We ran r²SCAN on Zr$_{2}$Pd$_{2}$Sn (P4$_{2}$/mnm, No. 136) and found that its formation energy per atom is -0.8 eV per atom.
When La$_{2}$In$_{3}$Sn$_{3}$ (Pmmm, No. 47) is calculated with r²SCAN, the volume per atom is 27 Å³/atom.
When LiLuSi$_{2}$N$_{4}$ (I$\bar{4}$, No. 82) is calculated with HSE06, the computed minimum direct band gap is 5.72 eV.
We ran r²SCAN on Zr$_{2}$NiGa$_{8}$ (P4/mmm, No. 123) and found that its net spin moment is 0.0 μB per atom.
When Tl$_{2}$AgSbSe$_{3}$ (P2$_{1}$3, No. 198) is calculated with HSE06, the computed minimum direct band gap is 1.53 eV.
We ran r²SCAN on NaCrTe2 (Fd-3m) and found that its formation energy per atom is -0.7 eV per atom.
When Zr$_{2}$InN MAX phase is calculated with PBE, the volume per atom is 18 Å³/atom.
When ordered NaBr$_{0.5}$Cl$_{1.5}$ (C2/m, No. 12) is calculated with r²SCAN, the bulk modulus B$_{0}$ is 18 GPa.
When NaMn$_{2}$AsS (P3m1, No. 156) is calculated with r²SCAN, the volume per atom is 21 Å³/atom.
When NaFeF3 (R-3) is calculated with PBE, the net spin moment is 0.0 μB per atom.
When TlMn2CrO6 (P-1) is calculated with r2SCAN+rVV10, the volume per atom is 13 Å³/atom.
When CuCr2O7 (C2) (element: Li) is calculated with r2SCAN+U, the average voltage V$_{ave}$ on Li uptake is 3.83 V and the theoretical specific capacity for lithium insertion is 94 mAh/g.